With GGA-PBEsol, we obtain for a (110)-oriented Ir$_{4}$Pt surface (space group I4/m) (4.3 Å slab) an E$_{vac}$ − E$_{F}$ of 5.26 eV. With GGA-PBE, we obtain for a (11$\bar{2}$0)-oriented PtCuGaAs surface (space group P3m1) (5.7 Å slab) an E$_{vac}$ − E$_{F}$ of 4.67 eV. With PBE+D3(BJ), we obtain for a sheet of TaWS2Se2 (space group Pm) (2 layers) (remark: doubtful) an E$_{vac}$ − E$_{F}$ of 5.50 eV. With GGA-PBEsol, we obtain for the (001) surface of W2Ag (space group Fmmm) (6.9 Å film) an E$_{vac}$ − E$_{F}$ of 5.64 eV. With RPBE, we obtain for a (100)-oriented HfTiGeSi$_{3}$ surface (space group C2) (8.6 Å slab) an E$_{vac}$ − E$_{F}$ of 3.94 eV. Calculations on a (110) slab of palladium tetrafluoride (PdF$_{4}$) (space group I4$_{1}$md) (9.3 Å slab) with GGA-PBE yield an E$_{vac}$ − E$_{F}$ of 8.53 eV. Calculations on a (11$\bar{2}$0)-oriented TiMoC surface (space group P3m1) (6.0 Å slab) with GGA-PBEsol yield an E$_{vac}$ − E$_{F}$ of 3.58 eV. With r²SCAN, we obtain for a (100)-oriented Pb$_{2}$SnSe$_{3}$ surface (space group I4/mmm) (6.4 Å slab) an E$_{vac}$ − E$_{F}$ of 4.19 eV.